First-principles data

lanthanum platinum phosphide La$_2$Pt$_8$P (Cm), neutral Pt vacancy (site 1 of 5), relative to the pure elements, supercell of 33 atoms by MS-PBEl (remark: doubtful: it includes the strain energy of another functional's geometry) → defect formation energy 1.52 eV
WSTe, atomically thin sheet by TM → VBM depth below vacuum 5.00 eV